{"compound": "Y4Ga2N", "space_group": "I4/mmm", "system": "(001) surface, 22.3 Å film", "method": "vdW-DF3-opt2", "calculated energy gap [eV]": 0.00}